Computed values

1. amorphous Al2O3 with 7.2 OH per 100 Å² of surface, reaction O-[C3H9Si]* + Hf(NMe2)4 → O-Hf(NMe2)3* + [C3H9Si]NMe2 (Hf(NMe2)4 = tetrakis(dimethylamido)hafnium) at a full inhibitor layer of (dimethylamino)trimethylsilane (bound by SiMe3(NMe2) + H* → SiC3H9* + C2H7N; 2.7 per nm²), at a gas pressure of 10 Pa, in a 1.11 nm² simulation cell: transition-state theory on optB88-vdW//r2SCAN+rVV10 (remark: not checked against measurements; from a constrained structure, not a true saddle; one patch of a glass that a learned potential made; the slab has a lower form; the true top may be higher; with estimated vibrations) log10 of the net rate per site in s⁻¹, ignoring competing reactions (150 °C) -21.4, log10 of the net rate per site in s⁻¹, ignoring competing reactions (250 °C) -18.3, log10 of the net rate per site in s⁻¹, ignoring competing reactions (350 °C) -16.2
2. amorphous SiO2 with 4.1 OH per 100 Å² of surface, reaction [C2H3O2]* + MoOCl4 → Cl* + [C2H3O2]MoOCl3 at a full inhibitor layer of acetic acid (bound by AcOH + OH* → C2H3O2* + H2O; 3.4 per nm²), at a gas pressure of 10 Pa, in a 1.45 nm² simulation cell: transition-state theory on r2SCAN+rVV10 (remark: not checked against measurements; an unconfirmed saddle; one patch of a glass that a learned potential made; the slab has a lower form; with estimated vibrations) log10 of the net rate per site in s⁻¹, ignoring competing reactions (250 °C) -8.0, log10 of the net rate per site in s⁻¹, ignoring competing reactions (400 °C) -6.4, log10 of the net rate per site in s⁻¹, ignoring competing reactions (550 °C) -5.4